DFT results

hexagonal Gd2O2S in P-3m1 | DFT (r2SCAN) | mean Bader charge (Gd) 2.07 e | mean Bader charge (O) -1.38 e | mean Bader charge (S) -1.38 e
AgSbSe2 (silver antimony selenide) in Cm | r2SCAN+rVV10 | interband ε2 (3 eV) 7.6 | interband ε2 (5 eV) 11
Sc5Ge3 in I4/mcm | DFT (r2SCAN) | electrons outside the atoms per formula unit 0.31
Rb3(B12H12)At in R-3m | DFT (r2SCAN) | volume 13.2 Å³/atom
RbPbMnBr5 in C2/c | r2SCAN with spin–orbit coupling | magnetic anisotropy constant 0.025 MJ/m³ | magnetic anisotropy energy 0.045 meV per magnetic atom
Ho2Co3Si5 in C2/c | DFT (r2SCAN) | volume 14.4 Å³/atom
Fe7Ir in I4/mmm | DFT (r2SCAN) | absorption of a small sphere in water (400 to 700 nm) 14 μm²/μm³ | absorption of a small sphere in water (700 to 1350 nm) 4.7 μm²/μm³
ScIrSi3 in I4mm | DFT (r2SCAN) | reflectance (450 nm) 61 % | reflectance (550 nm) 59 % | reflectance (633 nm) 59 % | reflectance (650 nm) 59 %
Sr4SiP4 in P-43n | r2SCAN+rVV10 | volume 26.5 Å³/atom
Fr2NaAlH6 in Fm-3m | hybrid DFT (HSE06) | calculated band gap 2.87 eV
Y3Rh7Zn2 in R-3m | DFT (r2SCAN) | mean Bader basin volume (Y) 14.9 Å³ | mean Bader basin volume (Rh) 19.0 Å³ | mean Bader basin volume (Zn) 13.0 Å³
Sc5Zr4 in I4/mmm | DFT (r2SCAN) | field gradient Vzz (Zr) 1.04 ×10²¹ V/m² | field gradient's asymmetry (Zr) 0.45 | quadrupole coupling size (Zr) 4.42 MHz | highest NQR line (Zr) 1.28 MHz